1. monoclinic HfO2 (P21/c), F on O's site next to interstitial N: PBE0 (remark: F_O–N_i can rearrange into a lower defect; N_i can rearrange into a lower defect) binding energy (positive if they attract) (F_O(+1) + N_i(+3) → F_O–N_i(+4)) -0.37 eV, binding energy (positive if they attract) (F_O(+1) + N_i(+2) → F_O–N_i(+3)) -0.20 eV, binding energy (positive if they attract) (F_O(+1) + N_i(+1) → F_O–N_i(+2)) -0.07 eV, binding energy (positive if they attract) (F_O(+1) + N_i(-1) → F_O–N_i(0)) 0.58 eV
2. monoclinic zirconium oxide (#14), vacancy-C pair (VO–CO): r2SCAN binding energy (positive if they attract) (C_O(-2) + v_O(+2) → C_O–v_O(0)) 1.67 eV, binding energy (positive if they attract) (C_O(-2) + v_O(+1) → C_O–v_O(-1)) 0.94 eV, binding energy (positive if they attract) (C_O(-2) + v_O(0) → C_O–v_O(-2)) 0.28 eV